Task: estimate the GAM result for hafnon (HfO4Si) (+1% uniaxial strain along [001], other dimensions held).
Answer: computed smallest direct gap 5.502 eV

Task: estimate the HSE06 hybrid DFT result for monoclinic BiNbO6Pb2 [C2/m, monoclinic].
Answer: computed smallest direct gap 2.862 eV

Q: What does WC give for tetragonal O4Pb2Ti [I4/mmm, tetragonal] (at 12 GPa)?
A: The computed smallest direct gap is 1.365 eV.

Task: estimate the GW (G0W0@HSE06) result for triclinic Ag2GeS2Se2Sr [P1, triclinic] (-2% biaxial strain in the (010) plane).
Answer: computed smallest direct gap 1.411 eV

Task: estimate the HSE06 hybrid DFT result for rhombohedral Li3SSe3V [R3m, rhombohedral].
Answer: computed smallest direct gap 2.923 eV

Task: estimate the HSE06 hybrid DFT result for hexagonal AtK [P63/mmc, hexagonal].
Answer: computed smallest direct gap 3.913 eV and energy relative to the rocksalt structure 43.82 meV/atom

Task: estimate the HSE06 hybrid DFT result for rhombohedral Br6CaLi2Mg [R3, rhombohedral] (on the lattice of Li2CaMgCl6).
Answer: computed smallest direct gap 6.309 eV

Task: estimate the DD-r2SCANH result for CaMgTi4O10 [Amm2] (+0.5% uniaxial strain along [001]).
Answer: computed smallest direct gap 6.161 eV

Q: What does r2SCAN+D3(BJ) give for monoclinic HfS3Te3Zr2 [Cm, monoclinic] (+2.4% biaxial strain in the (001) plane, other dimensions held) (remark: doubtful: the gap is so narrow that the bands may be crossed or inverted)?
A: The computed smallest direct gap is 0.093 eV.

Q: What does HSE06 hybrid DFT give for CdCN2 [R-3m] (-0.8% biaxial strain in the (0001) plane)?
A: The computed smallest direct gap is 3.722 eV, the energy relative to the unstrained cell is 0.837 meV/atom and the mean in-plane stress, positive in tension is -1.096 GPa.

Task: estimate the AK13 result for In3Al4P4As3 [R3m] (at 1.5 GPa).
Answer: computed smallest direct gap 1.874 eV

Task: estimate the HSE06 hybrid DFT result for orthorhombic ordered Ga0.8Al0.2P0.6Sb0.4 [Imm2, orthorhombic].
Answer: computed smallest direct gap 1.188 eV